First-principles data

| formula | case | theory | remark | Zn 1s BE shift (initial state only) vs. mean Zn BE of the defect-free film [eV] | initial-state chemical shift of the Zn 1s XPS binding energy from the same atom's defect-free value [eV] |
|---|---|---|---|---|---|
| non-crystalline In-Zn oxide of metal composition In:Zn = 1:3 | Zn atom (bonded to 4 O; 3.46 Å from the defect) at interstitial H (charge -1; as a hydroxyl; nearest metals Zn at 2.4 Å, Zn at 2.4 Å, In at 2.5 Å, In at 2.6 Å and Zn at 3.4 Å) | DFT (r2SCAN) | not checked against measurements; a learned potential made the glass; it may ionize in a larger cell; metals trap two of the electrons, and in HSE06 such forms are almost never as stable as charge +1; without the cell's charged background, about 0.2 eV higher per unit of positive charge; with the core hole its sign may differ | -0.50 | -0.12 |
| amorphous In-Zn oxide (In:Zn = 1:5) | Zn atom (neighbours O at 1.98, 1.99 and 2.00 Å; H at 1.71 Å; nearest metal Zn at 3.00 Å; 1.71 Å from the defect) at an O vacancy holding one H (charge -1; as H on metal; the missing O was bonded to 4 Zn; nearest metals Zn at 1.8 Å, Zn at 1.9 Å, Zn at 2.4 Å, Zn at 2.6 Å and Zn at 3.2 Å) | DFT (r2SCAN) | not checked against measurements; a learned potential made the glass; it may ionize in a larger cell; metals trap two of the electrons, and in HSE06 such forms are almost never as stable as charge +1; without the cell's charged background, about 0.2 eV higher per unit of positive charge; with the core hole its sign may differ | 0.82 | 0.82 |